Computed values

Task: estimate the VASP (LDA) result for a sample of Si with an initial P concentration of 4.6×10²⁰ cm⁻³ in the top 20 nm and a background In concentration of 1×10¹⁸ cm⁻³, held at 1200 °C for 0.01 seconds.
Answer: drive-in 9.71 nm, R_sheet 219 Ω/sq, profile abruptness at Xj 1.19 nm/decade and active dopant concentration at the surface 35.3 10¹⁹ cm⁻³